Simulation summary

At the r2SCAN meta-GGA level, Ru2Sb2O7 [Fd-3m] shows a mean Bader basin volume (Ru) of 11.4 Å³, a mean Bader basin volume (Sb) of 14.0 Å³ and a mean Bader basin volume (O) of 11.0 Å³.
At the r2SCAN meta-GGA level, SrPtZnGa2 [#119] shows an interband ε2 (0.5 eV) of 66, an interband ε2 (0.75 eV) of 39, an interband ε2 (1 eV) of 20, an interband ε2 (1.25 eV) of 14, an interband ε2 (1.5 eV) of 14 and an interband ε2 (2 eV) of 9.9.
According to r2SCAN meta-GGA, Ni3AuSn6 [#166] has a states at Fermi level with spin-orbit coupling of 0.37 per eV per atom.
At the r2SCAN+rVV10 level, Tl2PmP2S7 [#12] shows a distance to the next valence band of 0.03 eV.
According to r2SCAN+rVV10, C20H14N2 [#4] has an electrons per atom (filled shells, C 2p) of 2.8, a band centre from the valence band top (filled shells, C 2p) of -4.91 eV, an electrons per atom (filled shells, H 1s) of 0.7, a band centre from the valence band top (filled shells, H 1s) of -5.96 eV, an electrons per atom (filled shells, N 2p) of 3.6 and a band centre from the valence band top (filled shells, N 2p) of -3.47 eV.
At the r2SCAN meta-GGA level, SrIrO3 [#15] shows an electrons per atom (filled shells, Ir 5d) of 6.8, a band centre from the Fermi level (filled shells, Ir 5d) of -4.07 eV, an electrons per atom (filled shells, O 2p) of 5.0 and a band centre from the Fermi level (filled shells, O 2p) of -4.27 eV.
According to r2SCAN meta-GGA, Ir3PdGa4 [P4/mmm] (remark: elastically unstable) has an elastic constant (C11) of 302 GPa, an elastic constant (C12) of 175 GPa, an elastic constant (C13) of 183 GPa, an elastic constant (C33) of 301 GPa, an elastic constant (C44) of 62.6 GPa and an elastic constant (C66) of -23.9 GPa.
According to r2SCAN meta-GGA, Rb2K2PuO6 [#12] has a volume of 20.2 Å³ per atom.
According to r2SCAN+rVV10, C4H10CaN8O6 [#2] has a formation energy of -0.62 eV per atom.
At the r2SCAN meta-GGA level, Pd3PtBi2 [#71] shows a states at Fermi level with spin-orbit coupling of 0.58 per eV per atom.
At the r2SCAN meta-GGA level, YAgSn [#186] shows a states at Fermi level with spin-orbit coupling of 0.12 per eV per atom.
According to r2SCAN + SOC, Ba5Y8Zn4O21 [#87] has a valence spin splitting of 0.00 meV, a valence spin splitting coefficient α of 0.00 eV Å, a conduction spin splitting of 0.00 meV and a conduction spin splitting coefficient α of 0.00 eV Å.